Simulation summary

With HSE06 with spin–orbit coupling, we obtain for electrons in ZnO2 [Pa-3] a Seebeck coefficient S at T = 600 K and doping concentration 1e+18 cm⁻³ of -813 uV/K, a Seebeck coefficient S at T = 600 K and doping concentration 1e+19 cm⁻³ of -615 uV/K, a Seebeck coefficient S at T = 600 K and doping concentration 1e+20 cm⁻³ of -416 uV/K and a Seebeck coefficient S at T = 600 K and doping concentration 1e+21 cm⁻³ of -216 uV/K.
Calculations on p-type carriers in BaAg₂SiSe₂S₂ [C2, #5] with HSE06 with spin–orbit coupling yield a Seebeck coefficient S at T = 600 K and doping concentration 1e+18 cm⁻³ of 470 uV/K, a Seebeck coefficient S at T = 600 K and doping concentration 1e+19 cm⁻³ of 276 uV/K and a Seebeck coefficient S at T = 600 K and doping concentration 1e+20 cm⁻³ of 109 uV/K.